Computed values

At the HSE06 hybrid DFT level, CeLa2Rb2O6 (C2/m) shows a theoretical least direct gap of 4.36 eV, a theoretical band gap with spin-orbit coupling of 4.21 eV and a theoretical least direct gap with spin-orbit coupling of 4.21 eV.

At the HSE06 hybrid DFT level, CuLi3S2 (Ibam) shows a theoretical least direct gap of 3.10 eV and a theoretical band gap with spin-orbit coupling of 3.08 eV.